Simulation summary

Calculations on FeTeSe (P2/m) with DFT-HSE06 yield a calculated VBM–CBM gap of 0.42 eV.

Calculations on TaNb2N3 (tantalum niobium nitride) (Immm, No. 71) (at p = 3 GPa) with DFT-r2SCAN yield an a of 3.103 Å, a lattice parameter b of 4.389 Å, a c of 9.390 Å, a density ρ of 10.62 g cm⁻³ and a ⟨d_NN⟩ of 2.169 Å.

With PBEsol+SOC, we obtain for the Co-Au compound Co7Au2 (P-31m, No. 162) a DOS within ~0.2 eV of E_F of 0.966 states/eV per atom, a highest spin magnetic moment among all atomic sites of 1.670 μB and a largest single-atom μ_orb (magnitude) of 0.084 μB.

With r2SCAN+SOC, we obtain for the Rh-Pt-Cu-Ni compound RhPt2Cu4Ni (I4/mmm, No. 139) (-1.5% isotropic strain within the (001) plane) an atomic volume of 12.6 Å³/atom.

With DFT-HSE06, we obtain for CuGeF4 (C2/c, No. 15) (with the lattice vectors of MnGeF4) (remark: doubtful) a hole effective mass (harmonic mean over directions) of 3.308 m_e.

Calculations on Mg3Hg5S8 (magnesium mercury sulfide) (R3m, No. 160) with PET-OMAD-S (machine-learned potential) yield an atomic volume of 24.2 Å³/atom.

Calculations on Sn2SiGeO8 (I-4m2, No. 119) with EV93 yield a conduction-band effective mass of 0.25 m_e.

Calculations on RhCo4NiGa2 (R-3m) with DFT-r2SCAN yield a ΔE_f of -0.10 eV/atom.

With DFT-r2SCAN, we obtain for the Zn-Y-Pd compound ZnY2Pd3 (P4/mmm, No. 123) (+2% isotropic strain within the (001) plane) an atomic volume of 19.4 Å³/atom.

With DFT-HSE06, we obtain for Sn3Zn4SiAs8 (C2, No. 5) (remark: doubtful: it includes the strain energy of another functional's geometry) a ΔE_f of -0.24 eV/atom.

Calculations on Ta2MnRu3 (P4/mmm) with PET-OMat-S (machine-learned potential) yield an atomic volume of 15.4 Å³/atom.

Calculations on C5H3Cl2HgI2P (C2/c, No. 15) with MACE-MPA-0+D3(BJ) (machine-learned potential) (remark: without LO-TO splitting) yield an ω_max(Γ) of 3069 cm⁻¹.

Calculations on Ta2Nb2MoP5 (tantalum niobium molybdenum phosphide) (P-6m2, No. 187) (-1.5% strain applied along the [11-20] axis) with BEEF-vdW yield a DOS within ~0.4 eV of E_F of 0.311 states/eV per atom.

With DFT-PBEsol, we obtain for HgAgLiSiS4 (Pc, No. 7) a conduction-band effective mass of 0.25 m_e.

Calculations on Co4PdSi5 (cobalt palladium silicide) (P4/m, No. 83) with DFT-PBEsol yield a DOS within ~0.2 eV of E_F of 0.595 states/eV per atom, a spin polarisation in the vicinity of the Fermi level of -0.57 % and a highest spin magnetic moment among all atomic sites of 0.244 μB.

With MACE-MPA-0 (machine-learned potential), we obtain for CsBe4Sb3 (P4/mmm) a ΔE_f of 0.07 eV/atom.

With DFT-PBEsol, we obtain for the Zr-Ta-Nb-Co compound Zr2Ta2NbCo (C2/m, No. 12) (-1% strain applied along the [001] axis) an atomic volume of 18.1 Å³/atom.

With rev-vdW-DF2, we obtain for SrGe2I6 (C2/m, No. 12) an atomic volume of 39.1 Å³/atom.

With DFT-HSE06, we obtain for the Mo-Ru compound Mo2Ru (P-3m1, No. 164) an atomic volume of 14.8 Å³/atom.

With GAM, we obtain for ZnPo (P63mc) (remark: without LO-TO splitting) an ω_max(Γ) of 138 cm⁻¹.

With DFT-PBEsol, we obtain for PdGeS (Pca2_1, No. 29) (remark: doubtful) an average ε_∞ of 24.63 and a long-wavelength index of refraction (isotropic average) of 4.963.

With OFR2, we obtain for the Co-Sn compound Co7Sn (Fm-3m, No. 225) (with the lattice vectors of Rh7Sn) a magnetic moment per atom of 1.48 Bohr magnetons per atom.

Calculations on Al5Ga2P4As3 (R3m, No. 160) with DFT-r2SCAN yield a hole effective mass (harmonic mean over directions) of 0.316 m_e.

Calculations on stibivanite (Sb2VO5) (C2/c, No. 15) (NM calculation) with DFT-HSE06 (remark: doubtful: it includes the strain energy of another functional's geometry) yield a total energy referenced to the ferromagnetically initialised calculation of 922.6 meV per V atom.